We ran ωB97X-D3(BJ) on the reactant complex of the gas-phase reaction Ru(cyclo[CHCHCHCHN])(EtCp) + C6H5OH → Ru(OC6H5)(cyclo[CHCHCHCHN]) + EtCpH (singlet; second reactant: a molecular model of a phenolic hydroxyl; surface modeled: an oxidised carbon mask, or a resist; EtCpH: 1-ethylcyclopentadiene) and found that its Ru–C separation for the bond that undergoes scission in the reaction is 2.15 Å, its Mayer bond order of the reaction's scissile Ru–C bond is 2.54, its H–O separation for the bond that undergoes scission in the reaction is 0.99 Å, its Mayer bond order of the reaction's scissile H–O bond is 0.95, its distance between the Ru and O atoms that become bonded in the reaction is 4.30 Å and its Mayer bond order (MBO) of the Ru–O bond created during the reaction is 0.00.